Simulation summary

At the r2SCAN+rVV10 level, Ho6MnTe2 (P-62m) shows a number of 5p electrons per tellurium atom in filled states of 4.4 and a tellurium 5p band centre (filled states only, Fermi level at zero) of -4.57 eV.
At the r2SCAN meta-GGA level, CaLaAgAu (F-43m) shows an E_form of -0.59 eV atom⁻¹.
At the r2SCAN meta-GGA level, C15 YbCo2 shows an interband imaginary permittivity ε″ at 3 eV of 10 and an interband imaginary permittivity ε″ at 5 eV of 6.3.
According to r2SCAN meta-GGA, In11Sb3O24 (P1) has a density of states effective mass for electrons of 0.21 m0, an effective density of states in the conduction band at 300 K of 2.4e+18 per cm³, a splitting between the lowest and second-lowest conduction bands of 2.79 eV, an effective mass (holes) of 9.2 m0, a hole DOS effective mass of 11 m0 and an effective density of states in the valence band at 300 K of 8.9e+20 per cm³.
According to r2SCAN+rVV10, BiIn4SnSe8 (R3m) has an average partial charge on bismuth by Bader partitioning of 1.19 e, an average partial charge on indium by Bader partitioning of 1.14 e, an average partial charge on tin by Bader partitioning of 0.91 e and an average partial charge on selenium by Bader partitioning of -0.83 e.
At the r2SCAN+rVV10 level, NbOICl2 (C2) shows a valence-band separation Ev1 − Ev2 of 0.01 eV.
At the r2SCAN meta-GGA level, La2PtCuAu (P21/m) shows an ε1 at 633 nm of -2.8 and an imaginary relative permittivity (2nk) at 633 nm of 14.
According to r2SCAN meta-GGA, Ni6Ir2Si (C2/m) has an average atomic basin volume of nickel from Bader analysis of 10.3 Å3, an average atomic basin volume of iridium from Bader analysis of 16.6 Å3 and an average atomic basin volume of silicon from Bader analysis of 9.0 Å3.
At the r2SCAN meta-GGA level, SrPdRhO6 (P312) shows a ratio of bulk modulus to shear modulus of 2.49, a speed of sound (longitudinal) of 5.43 km s⁻¹, a shear-wave speed cs of 2.77 km s⁻¹, an average speed of sound of 3.11 km s⁻¹, a Debye temperature of 386 K and a minimum lattice contribution to the thermal conductivity of 1.1 W/m·K.
At the r2SCAN+rVV10 level, Sr2IrP (Amm2) shows a L* of 71, a CIELAB a* of 0.00, a colour coordinate b* of 0.00 and a C*ab of 0.00.
According to r2SCAN meta-GGA, YCo4Sn2Ge4 (I-42m) has a mean imaginary part of the interband dielectric function from 800 to 2500 nm of 15.
At the HSE06 hybrid DFT level, KCuPO4·H2O (P21/c) shows a calculated band gap Eg of 4.05 eV.